Calculated properties

Formula & Space group & Theory & Remark & Electron band mass [m0] \\
\hline
In2Si4O11 & P-1 & LDA & - & 0.58 \\
NaNb₃O₈ & C2/c, No. 15 & r2SCAN+D3(BJ) & - & 1.48 \\
CaCdBr₂ & R3̄m, No. 166 & r2SCAN+rVV10+SOC & - & 0.39 \\
RbAuH₂ & R3̄m, No. 166 & PBEsol+D3 & doubtful: it relaxed to a cell whose proportions differ from the given one's by over 8% & 0.56 \\
Na2SnBr4 & Cmmm & GGA-PBEsol & - & 0.53 \\
K₂TeS₃ & Cc, No. 9 & r²SCAN & doubtful & 1.15 \\
Li₄Sr₃SnPbN₆ & Cm, No. 8 & optB88-vdW & - & 0.22 \\
CaTlSbCl6 & P312 & r²SCAN & - & 1.23 \\
In₂SnS₅ & P1, No. 1 & r²SCAN & - & 0.30 \\
KLi2P & R3m & PBEsol+SOC & - & 0.20 \\
CaAl2Te4 & I422 & TASK & - & 0.33 \\
CdMg₄S₂Te₃ & Cm, No. 8 & r²SCAN & - & 0.23 \\
PtPbF6 & R-3 & r²SCAN & - & 1.21 \\
CsLiO & P4/nmm, No. 129 & GGA-PBEsol & - & 0.49 \\
NaCuS & P4/nmm & mBEEF & - & 0.21 \\
MgInAlTe₄ & I4̄, No. 82 & mTASK & - & 0.44 \\
RbCdSbBr₂Cl₄ & C2, No. 5 & optB88-vdW & doubtful & 1.27 \\
Ba2ZnO2BrCl & Cm & HISS+SOC & - & 0.42 \\
Rb2Na2HgAs2 & R-3m & PBEsol+SOC & - & 0.24 \\
Cs₂LiRhF₆ & P3̄m1, No. 164 & r2SCAN+D3(BJ) & doubtful & 7.25 \\
PbB₂HfS₆ & R3̄, No. 148 & LDA & - & 0.35 \\
CrFeF₆ & R3̄, No. 148 & mTASK & not the ground state; doubtful & 5.78 \\
GaAl₄Sb₅ & R3m, No. 160 & GGA-PBEsol & - & 0.07 \\
LuScCF₂ & C2/m, No. 12 & rVV10 & doubtful & 0.63 \\
Au3TaTe4 & P-43m & MVS & - & 1.27 \\
MgPb₃O₄ & P4̄3m, No. 215 & SCAN & - & 0.78 \\
Bi₂Ge₂O₇ & C2/m, No. 12 & GGA-PBEsol & - & 0.53 \\
Ga₂Te₂S₃ & C2/m, No. 12 & rVV10 & - & 0.13 \\
Cs₂SnCl₅Br & I4mm, No. 107 & r²SCAN & - & 0.57 \\
Li₂LuYSe₄ & P2/m, No. 10 & r2SCAN+D3(BJ) & doubtful & 0.44 \\
Ga₂Al₂P₃Sb & Cm, No. 8 & r²SCAN & doubtful & 0.34 \\
AgInSe2O8 & C2/m & GGA-PBEsol & - & 0.40 \\